According to r²SCAN+rVV10, the reaction O-H* + SiHCl3 → O-SiHCl2* + HCl on methylated amorphous SiO$_2$ with 2.8 Si-CH$_3$/nm² and 1.4 OH/nm² (model of SiOCH) (1.45 nm² of surface per supercell) (remark: one patch of a glass that a learned potential made; the slab may have a lower form) has a H–Cl separation at the saddle point for the bond that forms of 1.87 Å, a Si–O separation at the saddle point for the bond that forms of 1.78 Å, a d$_{TS}$(O–H) of the bond cleaved in the reaction of 1.03 Å, a d$_{TS}$(Si–Cl) of the bond cleaved in the reaction of 2.42 Å, a lower limit of the transition-state imaginary frequency of 99 cm⁻¹ and a zero-point energy correction to the transition-state energy relative to the separated reactants of -0.01 eV.